Calculated properties

When Cr3IrN (Pm-3m, cubic) is calculated with r²SCAN, the imaginary part of the interband dielectric function at 0.5 eV is 44, the imaginary part of the interband dielectric function at 0.75 eV is 53, the imaginary part of the interband dielectric function at 1 eV is 38, the imaginary part of the interband dielectric function at 1.25 eV is 33, the imaginary part of the interband dielectric function at 1.5 eV is 30 and the imaginary part of the interband dielectric function at 2 eV is 24.
When Ni3RuSc2 (R-3m, rhombohedral) is calculated with r²SCAN, the imaginary part of the interband dielectric function at 3 eV is 13 and the imaginary part of the interband dielectric function at 5 eV is 8.6.
When BaBiRhSb (Cmcm, orthorhombic) is calculated with r²SCAN+rVV10, the imaginary part of the interband dielectric function at 3 eV is 8.0 and the imaginary part of the interband dielectric function at 5 eV is 8.0.
We ran r²SCAN on HfZn3Zr4 (P4/mmm, tetragonal) and found that its imaginary part of the interband dielectric function at 0.5 eV is 52, its imaginary part of the interband dielectric function at 0.75 eV is 45, its imaginary part of the interband dielectric function at 1 eV is 34, its imaginary part of the interband dielectric function at 1.25 eV is 25, its imaginary part of the interband dielectric function at 1.5 eV is 23 and its imaginary part of the interband dielectric function at 2 eV is 25.
We ran r²SCAN+rVV10 on BiCoLa2Y (P4/mmm, tetragonal) and found that its imaginary part of the interband dielectric function at 3 eV is 17 and its imaginary part of the interband dielectric function at 5 eV is 8.4.
When NiAuSi2 (P-3m1) is calculated with r²SCAN, the imaginary part of the interband dielectric function at 0.5 eV is 31, the imaginary part of the interband dielectric function at 0.75 eV is 29, the imaginary part of the interband dielectric function at 1 eV is 35, the imaginary part of the interband dielectric function at 1.25 eV is 23, the imaginary part of the interband dielectric function at 1.5 eV is 17 and the imaginary part of the interband dielectric function at 2 eV is 15.
We ran r²SCAN+rVV10 on YGaI (P-3m1) and found that its imaginary part of the interband dielectric function at 3 eV is 7.2 and its imaginary part of the interband dielectric function at 5 eV is 5.3.
We ran r²SCAN on Ta3Nb7 (C2/m) and found that its imaginary part of the interband dielectric function at 0.5 eV is 25, its imaginary part of the interband dielectric function at 0.75 eV is 9.4, its imaginary part of the interband dielectric function at 1 eV is 8.6, its imaginary part of the interband dielectric function at 1.25 eV is 10, its imaginary part of the interband dielectric function at 1.5 eV is 11 and its imaginary part of the interband dielectric function at 2 eV is 13.
We ran r²SCAN on Ba2MgZn3Si4 (P-4m2) and found that its imaginary part of the interband dielectric function at 0.5 eV is 39, its imaginary part of the interband dielectric function at 0.75 eV is 16, its imaginary part of the interband dielectric function at 1 eV is 11, its imaginary part of the interband dielectric function at 1.25 eV is 8.8, its imaginary part of the interband dielectric function at 1.5 eV is 11 and its imaginary part of the interband dielectric function at 2 eV is 16.
When Ca2NiIn2 (C2/m) is calculated with r²SCAN, the imaginary part of the interband dielectric function at 3 eV is 6.5 and the imaginary part of the interband dielectric function at 5 eV is 4.3.
When Au3Mg5Zn (P6_3/mcm, hexagonal) is calculated with r²SCAN, the imaginary part of the interband dielectric function at 3 eV is 5.1 and the imaginary part of the interband dielectric function at 5 eV is 3.0.
We ran r²SCAN on Ga2IrPdSr (P4/nmm, tetragonal) and found that its imaginary part of the interband dielectric function at 3 eV is 9.4 and its imaginary part of the interband dielectric function at 5 eV is 4.4.
We ran r²SCAN on Au3Ca2Zn6 (P-62m, hexagonal) and found that its imaginary part of the interband dielectric function at 3 eV is 5.7 and its imaginary part of the interband dielectric function at 5 eV is 4.2.
When Al2CaPt (R3m, rhombohedral) is calculated with r²SCAN, the imaginary part of the interband dielectric function at 3 eV is 4.8 and the imaginary part of the interband dielectric function at 5 eV is 7.4.
When FeNi3 (Pmmm, orthorhombic) is calculated with r²SCAN, the imaginary part of the interband dielectric function at 3 eV is 14 and the imaginary part of the interband dielectric function at 5 eV is 4.8.
We ran r²SCAN on P6Rh7Y4 (Im-3m, cubic) and found that its imaginary part of the interband dielectric function at 0.5 eV is 30, its imaginary part of the interband dielectric function at 0.75 eV is 24, its imaginary part of the interband dielectric function at 1 eV is 38, its imaginary part of the interband dielectric function at 1.25 eV is 25, its imaginary part of the interband dielectric function at 1.5 eV is 27 and its imaginary part of the interband dielectric function at 2 eV is 20.